Simulation summary

Crystal  Symmetry  Case  experiment  Functional  Remark  ΔHf [eV per atom]
Hf4BN3  Pm-3m  -  -  optB88-vdW  doubtful: it includes the strain energy of another functional's geometry  -1.86
CHf₂N  #51  -  -  DFT-HSE06  doubtful: it includes the strain energy of another functional's geometry  -1.28
BrCl₅GeKTl  #44  -  -  PET-MAD-S 1.6 (machine-learned potential)  -  -1.33
B₃N₂P  #44  -  -  SOGGA11  -  -0.50
C₂Sc₃  #166  -  -  DFT-HSE06  doubtful: it includes the strain energy of another functional's geometry  -0.60
CuSnTa₆  #200  -  -  SevenNet-0 (machine-learned potential)  -  0.02
cesium hexafluorobromate  #166  -  -  DFT-PBEsol  -  -1.61
magnesium boron nitride  #123  Pmmm initial structure  -  PET-OMat-S (machine-learned potential)  -  -0.87
zinc blende gallium antimonide  -  -  formation enthalpy -41.8 kJ/mol, or -0.217 eV/atom (298 K)  DFT (LDA)  -  -0.14
TiTaCSi  Pmm2  -  -  vdW-DF2  -  -0.20
AgMgZr  #129  -  -  DFT-HSE06  doubtful: it includes the strain energy of another functional's geometry  -0.15
CdPd₆Pt₃Tl₂  #12  -  -  MACE-MPA-0 (machine-learned potential)  -  -0.18